vdW-DF predicts that the (110) ZnPt2Sc surface (P4/mmm, #123) (7.0 Å film) has a surface energy γ of 1.19 J m-2.
MACE-MPA-0 (machine-learned potential) predicts that Zn2Pt4SiGe (Pm, #6) has a volume per atom of 16.3 Å³ per atom.
DFT-r2SCAN gives a bromine-for-sulfur substitution (Br_S) (site 3 of 3) in SnAgLa3S7 (P63, #173) (1 in 28) an a of 10.43 Å, a c lattice constant of 6.185 Å, a mean nearest-neighbor distance dNN of the dopant site of 2.687 Å and a per-atom volume change ΔV/V0 of 1.172 %.
PET-MAD-S 1.6 (machine-learned potential) gives Nb2TaSc3C6 (C2/m, #12) a volume per atom of 11.8 Å³ per atom.
DFT-r2SCAN predicts that a silver-for-tantalum substitution (Ag_Ta) (3-fold site) in tantalum mononitride (P-62m, #189) (16.7% Ag) has an a of 5.277 Å, a c lattice constant of 2.884 Å, an average of the 3 shortest interatomic distances from the doping site of 2.242 Å and a per-atom volume change ΔV/V0 of 2.035 %.
DFT-HSE06 predicts that Sc substituting for Ta (next to 2 Mo, 2 Ta and 4 W) in Ta3W3Mo2 (Amm2) (1 in 12) has a mean density of states in a window of roughly ±0.4 eV centred on EF of 0.568 states/eV per atom.
WC gives Pt3RhV2 (Pmm2, #25) a calculated bandgap energy of 0.00 eV.
MS-B86bl gives a neutral vacancy on the iridium sublattice (V_Ir) in Ni5Ir (Amm2, #38) (36-atom cell, Ni-rich) (remark: doubtful: it includes the strain energy of another functional's geometry) an E_form of 1.82 eV.
DFT-HSE06 predicts that a tin-for-indium substitution (Sn_In) (site 3 of 4) in In3AsSb2 (P-4m2, #115) (1 in 12) (remark: doubtful: it includes the strain energy of another functional's geometry) has a substitution energy E_sub of 1.01 eV.
DFT-r2SCAN gives Al2InScN4 (R-3m, #166) an a of 3.056 Å and a c lattice constant of 60.07 Å.
PET-OMAD-S (machine-learned potential) predicts that a calcium-for-zirconium substitution (Ca_Zr) in Co7Zr4Ge6 (Im-3m, #229) (1 in 8) has a substitution energy E_sub of 1.40 eV.
r2SCAN+rVV10 predicts that a nickel-for-germanium substitution (Ni_Ge) in Hf2Ge (I4/mcm, #140) (1 in 8) has a mean density of states in a window of roughly ±0.4 eV centred on EF of 0.614 states/eV per atom.
DFT-r2SCAN predicts that Cr5Ta (Cmmm, #65) has a volume per atom of 12.5 Å³ per atom.
DFT-r2SCAN predicts that a (100)-cut slab of Ni3IrB2 (about 11 Å thick ({111} on the underlying cubic axes), with Rh for the outermost Ir) has an electron work function of 4.86 eV.
TM predicts that S substituting for P (site 1 of 2) in hexagonal ZrP (P63/mmc) (1 in 16) has a mean density of states in a window of roughly ±0.4 eV centred on EF of 0.323 states/eV per atom.
DFT-PBEsol gives Ga3NiLa (I4mm, #107) a mean density of states in a window of roughly ±0.4 eV centred on EF of 0.501 states/eV per atom.